Calculated properties

Within r²SCAN, Y₂InGaN₄ (Amm2, no. 38) is found to have a hole eff. mass (directional harmonic avg.) of 1.719 m₀ and a maximum zone-centre phonon frequency ω_max of the modelled cell of 597.6 cm^-1.